Calculated properties

| formula | space group | case | method | remark | result |
|---|---|---|---|---|---|
| reaction Pt(MeCp)(CH2)(CH3)2* → Pt(MeCp)(CH3)2* + CH2* on Si-terminated PtSi(011) (axes b < a < c) | - | - | harmonic transition-state theory on r2SCAN+rVV10//rev-vdW-DF2 | the same calculation in rev-vdW-DF2 missed its lab check on barriers | log10(kf/s⁻¹) at 200 °C 6.3; log10(kf/s⁻¹) at 300 °C 7.5; log10(kf/s⁻¹) at 400 °C 8.4; log₁₀(k_−1/s⁻¹), reverse step, per site with θ = 1 for each reacting adsorbate, T = 300 °C 5.7 |
| [Ce(C2O4)2(H2O)5] dissolved in water | - | capped square antiprismatic, singlet, ligand bound by 4 carboxyl O; ligand, in any protonation state: oxalate | B3LYP-D4/C-PCM with no outer waters | - | harmonic wavenumber of the highest-frequency mode 3832 cm-1 |
| clean InP(110) | - | Si atom (bonded to N and 3 C) of intact adsorbed SiMe3(NMe2), coverage 0.68 × 10¹⁴ cm⁻² | r2SCAN ΔSCF on r2SCAN+rVV10 geometries | not checked against measurements | Si 2p3/2 BE shift relative to gas-phase TMSDMA (Si bonded to N and 3 C) 0.22 eV; initial-state effect on the silicon 2p3/2 binding-energy shift with respect to Si bound to N and 3 C in gas-phase DMATMS 1.48 eV; screening contribution to the Si 2p3/2 CLS with respect to Si bonded to N and 3 C in SiMe3(NMe2)(g) -1.26 eV |
| N adatom on Ru(0001) with 1.9 1,3-cyclohexadiene molecules per nm² preadsorbed | - | 1.59 nm² cell, chd: 1,3-cyclohexadiene | r2SCAN+rVV10//rev-vdW-DF2 | the same calculation in rev-vdW-DF2 missed its lab check on clean surfaces; the clean surface's cell may differ in width | shift in adsorption energy vs. the clean surface (positive if weaker) 0.19 eV |
| HfZrO4 | Pc, No. 7 | Fe_Hf, net magnetization 5 μB (q = +1), 6 μB (q = 0) | HSE06 | the same atoms are lower as another defect; the spin is unsure; the host itself traps this carrier about as well | trap level Et − Ev (0/+1) 0.66 eV; trap depth Ec − Et (0/+1) 4.96 eV |
| Ge(100)-(2×1), with one SH and one H on each dimer, and every SH on the same side of the row | - | band of the Si-S stretch of S bonded to Ge and Si (one mode per cell) at the reacting site after the step S-H* + SiMe3(NMe2) → S-SiMe3* + HNMe2, 1.3 nm² cell | r2SCAN+rVV10 | the product may have lower forms | harm. freq. 452 cm-1; harmonic wavenumber with deuterium substituted for hydrogen 439 cm-1 |
| m-ZrO2 | - | V_O–Sc_Zr, charge +2, spin 1/2, on the O site with 3 Zr at a mean 2.09 Å, about C1 symmetry, nucleus: Zr with 7 O at 2.03 to 2.27 Å, 2.22 Å from the atom with the most spin | r2SCAN on HSE06 geometries | the sign means little, as η is near 1 | ⁹¹Zr nuclear quadrupole coupling constant (NQCC) 20.8 MHz |
| a Ge dangling bond (backed by three Ge) near the interface of HfO2 on Ge(001) | - | 0.7 Å into the Ge from interface 2, the lower (001) face of Ge against HfO2, total charge 0, reaction: Ge-H + H2O → Ge-OH + H2 | r2SCAN+rVV10 + transition-state theory with a kT/h prefactor | one path at one site in one model; may include a change elsewhere in the stack; not checked against measurements | log10 of the zero-point-energy-corrected forward reaction frequency in Hz (s⁻¹) at 125 °C -2.6; log10 of the zero-point-energy-corrected forward reaction frequency in Hz (s⁻¹) at 400 °C 4.0; log10 of the ZPE-corrected reverse rate constant in s⁻¹ at 125 °C -7.8; log10 of the ZPE-corrected reverse rate constant in s⁻¹ at 400 °C 0.9 |
| gaseous Zn(acac)2 | - | name: bis(acetylacetonato)zinc | G0W0@ωB97X-D3(BJ)//ωB97X-D3(BJ) | not checked against measurements | ionisation energy of occupied level 8, counted from the highest, degenerate levels grouped 13.4 eV; ionisation energy of occupied level 9, counted from the highest, degenerate levels grouped 13.5 eV; ionisation energy of occupied level 10, counted from the highest, degenerate levels grouped 14.1 eV; ionisation energy of occupied level 11, counted from the highest, degenerate levels grouped 14.3 eV; ionisation energy of occupied level 12, counted from the highest, degenerate levels grouped 14.5 eV; ionisation energy of occupied level 13, counted from the highest, degenerate levels grouped 14.9 eV |
| am-InGaZnO4 with a surface OH concentration of 6.9 per nm² | - | W atom (in C8H19N2OW; bonded to 2 N and O, and to 2 O of the surface) of the adsorbed product of the step O-W(NtBu)2(NMe2)* + H2O → O-W(NtBu)2(OH)* + HNMe2 (earlier: W(NtBu)2(NMe2)2 binds at O-H and loses NMe2 as HNMe2), coverage 0.86 × 10¹⁴ cm⁻² | HSE06 ΔSCF on r2SCAN+rVV10 geometries | its lab check passed, but had no case like this; one small patch, and a learned potential made the glass; the surface is metastable, as it has a lower form; its calibration, in a metal, may not carry over; the product may have lower forms; less sure for a transition metal in a compound | binding energy Eb of the tungsten 4f7/2 level with respect to the vacuum level of the surface without adsorbates (calibrated to one measured line) 39.24 eV |
| a regular Si atom (as a self-trapping site) near the interface of La-doped HfO2/SiO2 on Si(001) | - | 0.3 Å into the amorphous HfO2 from interface 3, the second interface of SiO2 with HfO2, at a site bonded to 5 O | r2SCAN | one site in one model; shallow levels aren't counted; a lower state of another sort isn't counted | Fermi-level-independent charge state within the band gap of Si 0.00 e |
| bare Mo(110) | - | band of the antisymmetric C-H stretch of CH2 bonded to C and three Mo (one mode per cell) at the reacting site after the step ZnEt2 → ZnEt* + Et*, 1.1 nm² cell | PBEsol | not checked against measurements; the product may have lower forms | IR band intensity per simulation cell (electric field along the surface normal) 0.0 km/mol |
| reconstructed α-cristobalite SiO2(101) with NH2, after adsorbing 1.2 HCl per nm² | - | surface unit cell of 1.63 nm² | r2SCAN+rVV10 | from a provisional projection; the surface is metastable, as it has a lower form | mean ICOHP of the intact Si–O back bonds before modification, for surface Si bonded to 1 Cl of the added atoms -8.91 eV; final-state average ICOHP of the unbroken back bonds to O of surface Si atoms having 1 added Cl neighbors -9.05 eV |
| RhCl3/(CH3)3CNH2 thermal ALD process for Rh on Rh(111) | - | doses: 10 Pa for 2 s then 100 Pa for 10 s, with 5 s purges | a mean-field microkinetic model on rev-vdW-DF2 (worse than guessing on published processes) | this model missed its lab check; by-products leave only because the model's crowding weakens their binding; unlimited, CVD-like growth from an endless supply of gas, with solid C favoured; not yet steady; growth may be false, as a reactant would probably just condense | net Rh gain per ALD cycle at a substrate temperature of 400 °C 28 atoms/nm² |
| surface step AlH3Cl* + NiCl* → AlH2Cl* + NiHCl* on the aluminum-terminated (10-11) face of Ni2Al3 | - | - | harmonic transition-state theory on RPBE//rev-vdW-DF2 | - | log10 of the forward rate constant in site⁻¹ s⁻¹ at 200 °C and unit coverages 7.7; log10 of the forward rate constant in site⁻¹ s⁻¹ at 300 °C and unit coverages 8.7; log10 of the forward rate constant in site⁻¹ s⁻¹ at 400 °C and unit coverages 9.3; log₁₀(k_−1/s⁻¹), reverse step, per site with θ = 1 for each reacting adsorbate, T = 300 °C 8.9 |
| a-In–Ga–Zn–O with cation ratio In:Ga:Zn = 1:1:2 | - | O atom (bonded to 2 In and 1 Ga; 3.96 Å from the defect) at interstitial H (charge -1; as a hydroxyl; nearest metals Zn at 2.5 Å, Zn at 2.6 Å, Ga at 2.7 Å, In at 2.9 Å and Zn at 3.0 Å) | r2SCAN | not checked against measurements; a learned potential made the glass; metals trap two of the electrons, and in HSE06 such forms are almost never as stable as charge +1; includes a lasting rearrangement of the glass; without the cell's charged background, about 0.2 eV higher per unit of positive charge; with the core hole its sign may differ | initial-state ΔBE(O 1s) vs. the O mean in the defect-free film -0.11 eV; initial-state O 1s core-level binding energy shift relative to the same atom in the defect-free structure 0.05 eV |
| bare Al(111) substrate | - | ordered monolayer of the carboxylic acid C12H24O2 (R-COOH → RCOO* + ½ H2, R = undecyl), 4.84 × 10¹⁴ molecules/cm², 1 per cell | r2SCAN+rVV10 on rev-vdW-DF2 geometries | this kind of calculation missed its lab check; such changes were mostly too negative; a thicker slab binds a little more weakly | work function shift relative to the uncoated surface -1.86 eV |
| a 3-atom Zn cluster on W(110), with half a layer of O in threefold hollows (2×1) | - | lowest flat-lying form | r2SCAN+rVV10 | - | shortest Zn-Zn distance in the cluster 2.57 angstrom; shortest distance to a surface O atom 2.64 angstrom; cluster charge by Bader (QTAIM) partitioning 0.36 e; total Hirshfeld spin moment of the cluster 0.0 μB; cluster adhesion energy referenced to the unrelaxed gas-phase cluster in its supported shape (positive means bound) 4.08 eV |
| 2 × 1 H-covered (001) surface of cubic 3C-SiC | - | reaction NH2(g) + H* → NH3(g) (abstraction by a radical) at a surface Si atom, surface cell area 1.52 nm² | RPBE//r2SCAN+rVV10 | not checked against measurements; an electron probably moves on adsorption; other bonds change too; the surface has already gained unpaired spins | adsorption energy before reaction (negative if bound) -1.22 eV |
| monoclinic HfO2 | P21/c | Lu on Hf's site next to Ti on Hf's site, in its lowest form at each charge | HSEsol | the supercell may bias an open shell's anisotropy; not checked against measurements | dE_f/dε_∥ ((001) biaxial strain, tension positive, charge state +1, EF = E_VBM) -30 meV/%; strain sensitivity of the charged-state formation energy at the VBM, q = +1, uniaxial tensile stress along [100], signed per unit tensile strain -10 meV/% |
| the aqueous cleavage of the Si-Si bond of SiH2(SiH3)-SiH3 (a cluster model of silicon) by water | - | no further explicit waters, etchant at 1 mol/L, direct path with no adduct | ωB97M-V/SMD//B3LYP-D4 | this method missed its lab check; the change with temperature is unreliable | activation free energy at 80 °C (largest rise from the reactants or any earlier minimum) 181.1 kJ/mol; base-10 logarithm of the per-bond Eyring rate (s⁻¹) in neat water at 80 °C -13.9; activation free energy at 160 °C (largest rise from the reactants or any earlier minimum) 188.0 kJ/mol; base-10 logarithm of the per-bond Eyring rate (s⁻¹) in neat water at 160 °C -9.7 |
| beta-Si3N4 | - | Ir_i, charge +1, spin 1, about S6 symmetry, nucleus: N with 3 Si at 1.73 to 1.74 Å, 3.29 Å from the atom with the most spin, mean of 6 alike | HSE06 | - | isotropic hyperfine parameter A_iso of ¹⁴N -0.40 MHz; nitrogen-14 anisotropic hyperfine parameter (A∥ − a)/2 0.10 MHz; quadrupolar coupling constant CQ for nitrogen-14 -2.40 MHz; asymmetry parameter of the electric-field-gradient (EFG) tensor 0.10; ∫(ρ↑ − ρ↓) dV over the atom's Voronoi cell -0.003 electrons; l = 1 component of the spin population in the atom's PAW sphere -0.001 electrons |
| ZrSi2 | Cmcm | free-standing 1.32 nm diameter [100] nanowire, 30 atoms per repeat, as Zr10Si20 | PBEsol + non-self-consistent spin-orbit coupling on rescaled r2SCAN geometries | partly reconstructed from the ideal cut | density of states at the Fermi level 0.395 states/(eV atom) |
| hydroxylated wz-ZnO(0001) (5.6 μ-OH nm⁻²) | - | In atom (bonded to 2 O of the surface) of the adsorbed product of the step O-H* + InCp → O-In* + CpH, coverage 0.92 × 10¹⁴ cm⁻² | r2SCAN+rVV10 | the slab has an unscreened polarization field; the product may have lower forms | shortest adsorbate–surface In–O distance 2.10 angstrom; max. In-O bond length (adsorbate-substrate) 2.26 angstrom; Δz above the uppermost heavy atom of the adsorbate-free surface 1.7 angstrom |
| pristine C54 TiSi2(001) | - | Si atom (in C3H9Si; bonded to 3 C, and to Si of the surface) of reacted SiMe3F (split into C3H9Si (on Si and Ti) and F (on Ti)), coverage 0.64 × 10¹⁴ cm⁻² | PBEsol ΔSCF on r2SCAN+rVV10 geometries | its lab check passed, but had no case like this; the thin slab distorts; the surface is metastable, as it has a lower form; other products may be lower | Si 2p3/2 core-level binding energy (CLBE, Fermi-level reference, aligned to one measured peak) 100.08 eV; Si 2p3/2 binding energy shift relative to the substrate peak 0.92 eV |
| CaTiO3 perovskite, 1 Ca replaced by K and 1 Ti replaced by Ta, 8 formula units | - | SG P1, 1 SQS cell, unstressed, pc axes a ≤ b ≤ c | r2SCAN+rVV10 | this method missed its lab check; the perovskite cell's tilts and polarity may come from its cation order; the cell is polar, so this may be a frozen ferroelectric's response | soft-mode frequency along the a axis 73 cm-1; b-axis soft-mode frequency 73 cm-1; soft phonon frequency for polarization along c 195 cm-1; a-axis soft-mode contribution normalized to the a-axis ionic dielectric constant 0.13; fractional soft-mode contribution to ε_ion along b 0.46; soft-mode dielectric strength normalised to the sum over all polar phonons (E ∥ c) 0.11 |
| a shorted capacitor of tetragonal (P42/nmc) ZrO2 (100) between Pt(110) electrodes | - | 8 cation planes thick, clamped to the polar phase's lattice, pseudocubic indices, fourfold axis in the plane along the polar phase's long axis, fcc Pt strained to fit the film, abrupt single-domain model, at the narrower of its two interfaces | r2SCAN+rVV10 | not checked against measurements; the electrode is strained by up to 5.3%; an electrode reconstructed | density of atomic contacts across the interface between film-side O and electrode-side Pt 7.5 per nm²; closest O(film)···Pt(electrode) contact 2.03 angstrom; avg. contact length, film O to electrode Pt 2.06 angstrom; density of atomic contacts across the interface between film-side Zr and electrode-side Pt 20.0 per nm²; closest Zr(film)···Pt(electrode) contact 2.79 angstrom; avg. contact length, film Zr to electrode Pt 3.22 angstrom |
| gas-phase dissociative electron attachment e⁻ + Y(NH2)(NMe2)2 → Y(NMe2)2⁻ + NH2 | - | - | PBE0-D3(BJ)//ωB97X-D3(BJ) | not checked against measurements | minimum energy thermochemically required for the reaction at 0 K 3.37 eV |
| amorphous In-Ga-Zn oxide (In:Ga:Zn = 1:3:6) | - | O atom (bonded to 2 Ga and 1 Zn; 3.08 Å from the defect) (the higher in shift of 2 such) at an O vacancy (charge +2; the missing O was bonded to 1 Ga and 3 Zn; nearest metals Ga at 2.0 Å, Zn at 2.1 Å, Zn at 2.7 Å, Zn at 2.8 Å and Ga at 3.4 Å) | r2SCAN | not checked against measurements; a learned potential made the glass; without the cell's charged background, about 0.2 eV higher per unit of positive charge; with the core hole its sign may differ | initial-state ΔBE(O 1s) vs. the O mean in the defect-free film 0.59 eV; initial-state O 1s core-level binding energy shift relative to the same atom in the defect-free structure 0.14 eV |
| wurtzite GaN | P63mc | Fe on Ga's site next to S on N's site, charge 0, spin 2, about Cs symmetry, nucleus: Ga with 4 N at 1.91 to 1.97 Å, 3.23 Å from the atom with the most spin, mean of 2 alike | HSE06 | the isotropic part lacks core polarization | gallium-69 hyperfine parameter along the principal axis of weakest coupling 10.0 MHz; ⁶⁹Ga A-tensor eigenvalue of intermediate magnitude 10.8 MHz; largest-magnitude principal value of the ⁶⁹Ga hyperfine tensor 12.8 MHz |
| InAs (110) surface, otherwise clean | - | reaction AsH2C(CH3)3(g) + CH3* → AsHC(CH3)3* + CH4(g) (exchange with a surface group; the molecule's H atom bonds to the surface group's C atom, and the rest of the molecule stays on the surface) at a surface In atom, neighbouring As site occupied by H, cell area 1.57 nm² | rev-vdW-DF2//r2SCAN+rVV10 | not checked against measurements | ΔE‡ (from the adsorbed state) 1.03 eV; TS energy vs. separated reactants 0.21 eV; reverse activation energy from the adsorbed products 1.48 eV |
| the reaction HfCpNCl* → HfNCl* + (Cp)* on Hf/N-terminated HfN(100) | - | - | RPBE//rev-vdW-DF2 | this method puts whole depositions too far uphill | reaction energy with each species adsorbed separately 0.69 eV |